Calculated properties

| Crystal | Space group | measured | Theory | Result |
|---|---|---|---|---|
| alpha-GeTe | - | a = 4.17, c = 10.71 Å (rhombohedral) | r2SCANh | unit-cell edge length a 4.172 Å; cell length c 11.194 Å |
| KPb2Cl5 | P2_1/c | - | RPBE, Reuss's bound, as under hydrostatic pressure | bulk modulus B 6 GPa |